First-principles data

| compound | system | method | remark | E_ads − E_ads(clean surface), positive if weaker [eV] |
|---|---|---|---|---|
| MoCl4 adsorbed on Mo(321) with a precoverage of 7.2 CH3 nm⁻² | periodic surface cell of 1.11 square nanometres | r2SCAN+rVV10//rev-vdW-DF2 | the same calculation in rev-vdW-DF2 missed its lab check on clean surfaces; the layer rearranges into a higher form than its reference, and a lower one may exist; an adsorbed state may be short-lived; it may split as it lands; the search may have missed a lower arrangement of the layer | 3.15 |
| CHOH on Ir(111) at an initial Cp coverage of 1.9 nm⁻² | periodic surface cell of 1.61 square nanometres | RPBE//rev-vdW-DF2 | the same calculation in rev-vdW-DF2 missed its lab check on clean surfaces; the layer has a lower arrangement that the search missed; the clean surface's cell may differ in width | 0.36 |